formula & system & functional & remark & C_Q(⁶⁷Zn) [MHz] & electric-field-gradient (EFG) asymmetry η \\
\hline
low-density amorphous structure of InGaZnO$_4$ at 5.24 grams per cubic centimetre & Zn atom (bonded to 4 O and 1 H; to 4 O without the defect; 1.84 Å from the defect) at an O vacancy holding one H (charge -1; as H on metal; the missing O was bonded to 1 In, 1 Ga and 1 Zn; nearest metals In at 1.5 Å, Ga at 1.7 Å, Zn at 1.9 Å, Zn at 3.4 Å and Zn at 3.4 Å) & r²SCAN & such values missed their lab check; a learned potential made the glass; metals trap two of the electrons, and in HSE06 such forms are almost never as stable as charge +1; the sign means little, as η is near 1 & -25.4 & 0.90 \\